Sc replacing Hf (Sc_Hf) (site 4 of 4) in Hf₄ZrS₂Se₈ (P3m1) (1 in 12) was studied in HSE06+D3(BJ), where its theoretical energy gap between occupied and unoccupied states equals 0.000 eV.
Neutral antisite Ge on the Te sublattice (Ge_Te) (site 4 of 4) in Ge₇SSe₂Te₄ (Cm) (42-atom cell) was studied in RS-DDH+SOC (remark: doubtful: the k-points may have missed a band edge, or a crossing of bands), where its theoretical energy gap between occupied and unoccupied states equals 0.138 eV.
Within GGA-PBEsol, Ge replacing Sb (Ge_Sb) (site 1 of 3) in In₂Ga₃AlSb₆ (P4̄m2) (1 in 12) is found to have a theoretical energy gap between occupied and unoccupied states of 0.000 eV.
A neutral Ga-site vacancy (V_Ga) in a sheet of GaBNP (32-atom cell) was studied in HISS, where its theoretical energy gap between occupied and unoccupied states equals 0.379 eV and its largest on-site spin moment equals 0.415 Bohr magnetons.
Bi replacing Te (Bi_Te) (site 1 of 2) in Cd₃Hg₃S₄Te₂ (P3m1) (1 in 6) was studied in r²SCAN, where its theoretical energy gap between occupied and unoccupied states equals 0.000 eV.
Within HSE, K replacing Sr (K_Sr) in brownmillerite Sr₂In₂O₅ (Ima2) (12.5% K) is found to have a theoretical energy gap between occupied and unoccupied states of 0.000 eV.
A neutral P-site vacancy (V_P) in Ga₆P₂As₃Sb (Pmm2) (24-atom cell) was studied in HSE, where its theoretical energy gap between occupied and unoccupied states equals 0.000 eV.
Within HSE, Cs₂OsO₂F₄ (I4/mmm) is found to have a theoretical energy gap between occupied and unoccupied states of 3.177 eV.
A neutral Te-site vacancy (V_Te) (site 7 of 7) in Mo₄STe₇ (P1) (24-atom cell) was studied in rVV10, where its theoretical energy gap between occupied and unoccupied states equals 0.164 eV.
TiRuFeGe (F4̄3m) was studied in GGA-PBEsol, where its theoretical energy gap between occupied and unoccupied states equals 0.084 eV.
Within HSE, As replacing Sn (As_Sn) in rock salt SnSe (Fm3̄m) (1 in 16) is found to have a theoretical energy gap between occupied and unoccupied states of 0.000 eV and a theoretical largest E_g near the Fermi energy of 0.240 eV. Experimentally, undoped SnSe (Pnma) has a band gap of 0.9 eV (approximate).
Na replacing Sr (Na_Sr) (8-fold site) in SrHfO₃ (Cmcm) (1 in 8) was studied in HSE, where its theoretical energy gap between occupied and unoccupied states equals 0.000 eV.
Within HSEsol, neutral antisite Ag on the Cr sublattice (Ag_Cr) in AgCrTiS₄ (I2₁2₁2₁) (28-atom cell) (remark: doubtful: the moment doesn't fit the electron count, so bands are partly filled on this k-mesh) is found to have a theoretical energy gap between occupied and unoccupied states of 0.000 eV, a M_tot per cell of 8 Bohr magnetons and a largest on-site spin moment of 2.903 Bohr magnetons.
A neutral Al-site vacancy (V_Al) (site 1 of 2) in Al₂B₄N₅As (Cm) (24-atom cell) was studied in HSE, where its theoretical energy gap between occupied and unoccupied states equals 0.000 eV.
Within ωB97X, Mn replacing Ru (Mn_Ru) in C54 RuAl₂ (25% Mn) (remark: doubtful: the moment doesn't fit the electron count, so bands are partly filled on this k-mesh) is found to have a theoretical energy gap between occupied and unoccupied states of 0.000 eV, a M_tot per cell of 0.833 Bohr magnetons and a largest on-site spin moment of 2.753 Bohr magnetons.
Within LDA, Ir replacing Al (Ir_Al) in wurtzite AlN (P6₃mc) (1 in 24) is found to have a theoretical energy gap between occupied and unoccupied states of 0.496 eV.
Within DSH, Si replacing Se (Si_Se) (site 2 of 2) in γ-GaSe (1 in 14) is found to have a theoretical energy gap between occupied and unoccupied states of 0.895 eV.
Within HSE, Cd replacing Al (Cd_Al) (13-fold site) in Mn₃Al₉Si (P6₃/mmc) (1 in 18) (remark: doubtful: the moment doesn't fit the electron count, so bands are partly filled on this k-mesh) is found to have a theoretical energy gap between occupied and unoccupied states of 0.000 eV, a M_tot per cell of 12.51 Bohr magnetons and a largest on-site spin moment of 2.932 Bohr magnetons.
Within DD-RSH-CAM, a neutral Sc vacancy (site 3 of 3) in Y4Sc3InN8 (R3m) (48-atom cell) is found to have a theoretical energy gap between occupied and unoccupied states of 0.000 eV, a M_tot per cell of 3 Bohr magnetons and a largest on-site spin moment of 0.442 Bohr magnetons.
Within SG4, YLuN₂ (P3̄m1) is found to have a theoretical energy gap between occupied and unoccupied states of 0.000 eV.
Within HSE12, beta2-Na₂UF₆ is found to have a theoretical energy gap between occupied and unoccupied states of 4.400 eV and a largest on-site spin moment of 1.964 Bohr magnetons.
Within HSE06+D3(BJ), a neutral Sn-site vacancy (V_Sn) (site 4 of 4) in MgCdSn₄O₆ (Cm) (36-atom cell) is found to have a theoretical energy gap between occupied and unoccupied states of 1.219 eV.
Within GGA-PBEsol, Se replacing N (Se_N) (site 2 of 2) in Y₂ScN₃ (Immm) (6.67% Se) is found to have a theoretical energy gap between occupied and unoccupied states of 0.000 eV.
Within DD-RSH-CAM, Sn replacing As (Sn_As) in KAs₄O₆Br (P6/mmm) (1 in 12) is found to have a theoretical energy gap between occupied and unoccupied states of 2.449 eV, a M_tot per cell of 1 Bohr magnetons and a largest on-site spin moment of 0.161 Bohr magnetons.